When Fe2Co2Pd4As3P [Fmm2] is calculated with r²SCAN, the longest P bond length in the first coordination shell is 2.317 Å.